Computed values

crystal & space group & system & theory & remark & specific surface energy [J/m2] \\
\hline
Sb2OS2 & Cmc2_1, #36 & (110) face, slab thickness = 7.4 Å & r²SCAN & doubtful: it includes the strain energy of another functional's geometry & 0.05 \\
Ta4WC5 & C2/m, #12 & (100) face, slab thickness = 9.0 Å & PBEsol & - & 3.46 \\
Ba2InPbP & P2_1/m, #11 & (010) face, slab thickness = 9.5 Å & PET-MAD-S 1.6 (machine-learned potential) & - & 0.62 \\
Hf2RhZn & P4/mmm, #123 & (110) face, slab thickness = 9.3 Å & PBEsol & - & 1.86 \\
Mg6PtAg2 & P-3m1, #164 & (10-11) face, slab thickness = 11.0 Å & r²SCAN+SOC & doubtful: it includes the strain energy of another functional's geometry & 0.93 \\
Bi2OSF2 & Pmc21 & (110) surface, 3.4 Å film & HSE06 & doubtful: it includes the strain energy of another functional's geometry & 0.24 \\
Y3GeC & Cmcm, #63 & (100) face, slab thickness = 3.7 Å & PBEsol & doubtful: the cells may differ in a second way, such as a distortion that only some of them made, so their differences needn't come from the stated change & 1.11 \\
TiPo & P6_3/mmc, #194 & (10-10) face, slab thickness = 12.9 Å & rev-vdW-DF2 & doubtful: it includes the strain energy of another functional's geometry & 0.41 \\
WMo2AlN4 & P3m1, #156 & (11-20) face, slab thickness = 4.4 Å & r²SCAN+SOC & doubtful: it includes the strain energy of another functional's geometry & 1.48 \\
Mg3PtAu2 & P4/mmm, #123 & (110) face, slab thickness = 11.2 Å & PET-OMAD-S (machine-learned potential) & - & 0.99 \\
TiAl2 & I4_1/amd, #141 & (001) face, slab thickness = 6.0 Å & MACE-MPA-0 (machine-learned potential) & - & 1.67 \\
TiNbMo4Ru2 & R-3m, #166 & (10-10) face, slab thickness = 5.1 Å & r²SCAN & - & 2.44 \\